{"compound": "rutile (titania)", "system": "copper-for-titanium substitution (CuTi), charge 0, spin 3/2, about C1 symmetry, nucleus: Ti with 6 O at 1.81 to 2.14 Å, 3.06 Å from the atom with the most spin", "method": "DD-PBE0 on HSE06 geometries", "remark": "not checked against measurements; a lower, rearranged state exists; the sign means little, as η is near 1", "⁴⁷Ti QCC [MHz]": -22.5}